We ran r2SCAN+rVV10 on the band of the O-H stretch of hydrogen-bonded OH bonded to Si (the highest in wavenumber of 3 such; one mode per cell) at the reacting site after the step O-H* + Hf(NEtMe)4 → O-Hf(NEtMe)3* + HNEtMe on a-SiO2 (4.1 OH/nm²) (1.5 nm² cell) (remark: such values missed their lab check in r2SCAN+rVV10; one small patch, and a learned potential made the glass; the product may have lower forms) and found that its harmonic vibrational frequency is 3440 cm-1 and its harmonic vibrational frequency upon H-to-D isotopic substitution is 2505 cm-1.
We ran r2SCAN on a Ga atom (neighbours O at 1.80, 1.85 and 1.90 Å; H at 1.60 Å; nearest metal In at 2.95 Å; 1.6 Å from the defect) at an O vacancy holding one H (charge -1; as H on metal; the missing O was bonded to 2 In and 1 Ga; nearest metals Ga at 2.1 Å, Ga at 2.3 Å, In at 2.6 Å, In at 2.8 Å and In at 3.5 Å) in non-crystalline InGaZnO4 (remark: such values missed their lab check; a learned potential made the glass; it may ionize in a larger cell; metals trap two of the electrons, and in HSE06 such forms are almost never as stable as charge +1) and found that its C_Q(⁷¹Ga) is 21.8 MHz and its electric field gradient asymmetry parameter is 0.82.